Computed values

compound  space group  case  method  remark  result
LiTaO3  R3c  LiNbO3-type structure, in tension along [10-11], other stresses relaxed  RPBE  the structure may change to another form before the highest stress  true tensile stress (at 7.5% tensile strain) 7.20 GPa; true tensile stress (at 8.8% tensile strain) 7.27 GPa; true tensile stress (at 10% tensile strain) 7.62 GPa; true tensile stress (at 12.5% tensile strain) 8.64 GPa
Ta  Im-3m, No. 229  in uniaxial strain normal to (111), lateral lattice held  RPBE  -  true tensile stress (at 1.2% tensile strain) 3.29 GPa; true tensile stress (at 3% tensile strain) 7.87 GPa; true tensile stress (at 6% tensile strain) 14.3 GPa; true tensile stress (at 9% tensile strain) 19.1 GPa; true tensile stress (at 12% tensile strain) 22.1 GPa; true tensile stress (at 15% tensile strain) 24.0 GPa
TaN  P-6m2, No. 187  WC-type structure, in tension along [0001], other stresses relaxed  DFT (r2SCAN)  past the first instability in r2SCAN  true tensile stress (at 17.5% tensile strain) 96.5 GPa; true tensile stress (at 20% tensile strain) 103.9 GPa; true tensile stress (at 22.5% tensile strain) 110.1 GPa; true tensile stress (at 25% tensile strain) 114.9 GPa; true tensile stress (at 27.5% tensile strain) 118.4 GPa; true tensile stress (at 30% tensile strain) 120.5 GPa
Ge  Fd-3m, No. 227  in tension along [111], other stresses relaxed  RPBE  -  true tensile stress (at 1% tensile strain) 1.18 GPa; true tensile stress (at 2.5% tensile strain) 2.83 GPa; true tensile stress (at 5% tensile strain) 5.31 GPa; true tensile stress (at 7.5% tensile strain) 7.38 GPa; true tensile stress (at 10% tensile strain) 8.93 GPa; true tensile stress (at 12.5% tensile strain) 10.0 GPa
Si  Fd-3m, No. 227  in tension along [110], other stresses relaxed  DFT (r2SCAN)  -  true tensile stress (at 15% tensile strain) 18.0 GPa; true tensile stress (at 17.5% tensile strain) 19.5 GPa; true tensile stress (at 20% tensile strain) 20.5 GPa; true tensile stress (at 22.5% tensile strain) 20.8 GPa; true tensile stress (at 25% tensile strain) 21.1 GPa; true tensile stress (at 27.5% tensile strain) 20.9 GPa
InP  F-43m, No. 216  under a constant hydrostatic pressure of 8 GPa, in tension along [100], other stresses relaxed, stress and strain counted from the hydrostatic state  RPBE  -  true tensile stress (at 15% tensile strain) 10.8 GPa; true tensile stress (at 17.5% tensile strain) 13.0 GPa
Cu  Fm-3m, No. 225  in uniaxial strain normal to (110), lateral lattice held  DFT (PBEsol)  -  true tensile stress (at 1.2% tensile strain) 3.04 GPa; true tensile stress (at 3% tensile strain) 6.93 GPa; true tensile stress (at 6% tensile strain) 11.9 GPa; true tensile stress (at 9% tensile strain) 15.4 GPa; true tensile stress (at 12% tensile strain) 18.0 GPa
Ir  Fm-3m, No. 225  under a constant hydrostatic pressure of 4 GPa, in tension along [100], other stresses relaxed, stress and strain counted from the hydrostatic state  DFT (PBEsol)  -  true tensile stress (at 1% tensile strain) 5.13 GPa; true tensile stress (at 2.5% tensile strain) 12.5 GPa; true tensile stress (at 5% tensile strain) 23.8 GPa; true tensile stress (at 7.5% tensile strain) 33.5 GPa; true tensile stress (at 10% tensile strain) 41.2 GPa